As measured, PtGa2 (Fm-3m) has a = 5.91 Å (C1 (fluorite or antifluorite type)). With r2SCAN, we obtain for fluorite-type PtGa2 a mass density of 10.63 g/cm3, a nearest-neighbor distance averaged over all atoms of 2.570 Å, a lattice parameter a of 5.934 Å and a ⟨d⟩ from the Ga site to its 4 NNs of 2.570 Å.

Calculations on SnSi4C5 (No. 119) (-1.5% biaxial strain in the (001) plane) with PBE yield a lattice strain Δd/d_0 of the (001) planes of 1.056 %.

Calculations on PbZnS2 (No. 156) with r²SCAN+rVV10 yield a theoretical minimum direct band gap of 1.696 eV.

With PBE, we obtain for YPbPS (No. 123) a cell volume per atom of 24.6 Å³ per atom.

Calculations on Mg3Y2As4 (P-43m) (+1.5% biaxial strain in the (001) plane) with RPBE yield a hole effective mass (harmonic mean over directions) of 0.514 m_0, a ΔE vs. the undeformed cell of 3.191 meV/atom and an average in-plane stress (σ_xx + σ_yy)/2 (tensile > 0) of 1.158 GPa.

With r²SCAN+rVV10, we obtain for MnNi2Zn (Pmmm) (+4.5% shear strain between [010] and [100]) a magnetic moment of 1.17 μB/atom.

With EAM (force field), we obtain for PdFe (No. 12) (remark: without LO-TO splitting) a highest-frequency Γ mode without LO–TO splitting of 251 cm^-1.

Calculations on orthorhombic tridymite (silicon(IV) oxide) (No. 20) with AM05 yield a lowest zone-centre optic mode frequency (negative when imaginary) of 58.46 cm^-1.

With PET-OMat-S (machine-learned potential), we obtain for Ga3Al5N3As5 (Cm) a bulk modulus of 76 GPa.

Experimentally, Se (β, P21/c) at ambient pressure has a band gap of 1.74 eV. With HSE06, we obtain for Se (P3121) (at 1.5 GPa) a theoretical minimum direct band gap of 0.899 eV.

Calculations on Al5P2As2Sb (No. 160) with PBE yield a theoretical minimum direct band gap of 0.616 eV.

With PET-MAD-S 1.6 (machine-learned potential), we obtain for In2GaP3 (No. 156) (on the lattice of In2GaAs3) a bulk modulus of 44 GPa.